Computed values

Within PBEsol (partly with r2SCAN force constants) + T-matrix, Te on C's site in C (space group Fd-3m) (charge +1, 1 unpaired electron) (remark: not checked against measurements; leaves out scattering by the defect's spin or reorientation; from a small supercell, whose images affect the defect strongly) is found to have a first (lowest) phonon-scattering resonance frequency, from phase shifts, whether sharp or broad of 3.6 THz. Sb replacing Al in AlN (neutral charge state) was studied in HSE06 (partly with r2SCAN force constants) + T-matrix (remark: not checked against measurements), where its first (lowest) phonon-scattering resonance frequency, from phase shifts, whether sharp or broad equals 2.7 THz. Within r2SCAN + T-matrix, Sb replacing B in zinc-blende BP (+1 charge state with 1 unpaired e⁻) (remark: not checked against measurements; leaves out scattering by the defect's spin or reorientation) is found to have a first (lowest) phonon-scattering resonance frequency, from phase shifts, whether sharp or broad of 2.9 THz. Within r2SCAN + T-matrix, Sb replacing B in zinc-blende BN (neutral charge state) (remark: not checked against measurements) is found to have a first (lowest) phonon-scattering resonance frequency, from phase shifts, whether sharp or broad of 5.3 THz.